DFT results

Within PBEsol (partly with r2SCAN force constants) + T-matrix and Boltzmann transport, Pt(C) in 3C-SiC (charge state 0, 1×10²⁰ defects per cm³) (remark: the same calculation in r2SCAN missed its lab check; from a small supercell, whose images affect the defect strongly) is found to have an average phonon-defect relaxation rate 1/τ at 2 THz, mass mismatch only of 5.7 ns⁻¹, an average phonon-defect relaxation rate 1/τ at 3 THz, mass mismatch only of 96 ns⁻¹, an average phonon-defect relaxation rate 1/τ at 4 THz, mass mismatch only of 820 ns⁻¹, an average phonon-defect relaxation rate 1/τ at 6 THz, mass mismatch only of 110 ns⁻¹, an average phonon-defect relaxation rate 1/τ at 8 THz, mass mismatch only of 65 ns⁻¹ and an average phonon-defect relaxation rate 1/τ at 12 THz, mass mismatch only of 95 ns⁻¹.
O(C) in cubic C [Fd-3m] (charge -2, defect conc. 1E20 cm-3, w/o free-carrier scattering) was studied in r2SCAN + T-matrix and Boltzmann transport (remark: this method missed its lab check on dopants that give free carriers), where its average phonon-defect relaxation rate 1/τ at 4 THz, mass mismatch only equals 0.0048 ns⁻¹, its average phonon-defect relaxation rate 1/τ at 6 THz, mass mismatch only equals 0.026 ns⁻¹, its average phonon-defect relaxation rate 1/τ at 8 THz, mass mismatch only equals 0.090 ns⁻¹, its average phonon-defect relaxation rate 1/τ at 12 THz, mass mismatch only equals 0.64 ns⁻¹, its average phonon-defect relaxation rate 1/τ at 16 THz, mass mismatch only equals 4.0 ns⁻¹ and its average phonon-defect relaxation rate 1/τ at 24 THz, mass mismatch only equals 10 ns⁻¹.